At the r2SCAN+D3(BJ) level, Ti₂HfTe₂Se₄ (space group C2/c, No. 15) shows a density of states within about 0.4 eV of the Fermi energy of 0.329 states/eV per atom and a mixing energy relative to HfTi₂Se₆ and HfTi₂Te₆ in the P3̄1c structure of 9.905 meV/atom. According to rigid-ion Morse (force field), Sr2Sn3O8 (space group C2/m) has a Voigt–Reuss–Hill shear modulus of 40.69 GPa, an E_Hill of 107.0 GPa, a polycrystalline Poisson's ratio ν (Hill average) of 0.315, a longitudinal acoustic velocity (polycrystalline average) of 5.214 km/s, a v_t (polycrystal) of 2.708 km/s and a θ_D from the mean sound velocity of 364.4 K. At the DFT (PBEsol) level, a (101̄0)-oriented RhB surface (space group P6₃/mmc, No. 194) (11.6 Å thick film) shows a theoretical bandgap of 0.00 eV. According to PBEsol+DMFT, Ga₃NiRh₂Hf₃ (space group P31m, No. 157) has a largest persistent d-electron local moment in the paramagnet of 0.038 μB and a largest instantaneous d-shell magnetic moment of 1.229 μB.